Calculations on the Si(110)/ScSi interface with r2SCAN yield a γ_int of 1.02 J m-2.

Calculations on the InAs(100)/Au interface with r2SCAN yield a γ_int of 0.463 J m-2.

Calculations on the InP(100)/ZrSi2 interface with r2SCAN yield a γ_int of -0.108 J m-2.

With r2SCAN, we obtain for Tb on CdSe(0001) a γ_int of -3.08 J m-2.

Calculations on the SiGe(100)/W interface with r2SCAN yield a γ_int of 1.76 J m-2.

Calculations on the Ge(111)/Sr5Ge3 interface with r2SCAN yield a γ_int of 0.133 J m-2.

With r2SCAN, we obtain for the BAs(001)/Ta interface a γ_int of 0.463 J m-2.

Calculations on Pd2Si on InGaAs2(001) with r2SCAN yield a γ_int of 0.969 J m-2.